Calculated properties

Task: estimate the HSE12s+SOC result for Ta2NbW5 (Cmmm).
Answer: calculated band gap 0.00 eV

Q: What does DFT (PBEsol) give for monoclinic YScTaNbO₈ (No. 3) (ε_[100] = +1%, uniaxial)?
A: The energy relative to the unstrained cell is 0.626 meV/atom and the uniaxial stress, positive in tension is 1.648 GPa.

Task: estimate the DFT (PBEsol) result for monoclinic Pd₂Cu₃In₂ (No. 12).
Answer: volume 14.8 Å³ per atom

Q: What does PET-OMat-S (machine-learned potential) give for orthorhombic Zr₂CrMnCo₂ (No. 63)?
A: The bulk modulus is 146 GPa.